Computed values

## V4Zn4Cs2O15 [C2/c, monoclinic]
r2SCAN meta-GGA results
n(O 2p) per atom summed over filled states: 5.0
occupied O 2p band center relative to the valence band maximum: -2.10 eV

## MoCs6P4 [P63mc, hexagonal]
r2SCAN+rVV10 results
minimum Mo–P interatomic distance: 2.30 Å
minimum Cs–P interatomic distance: 3.47 Å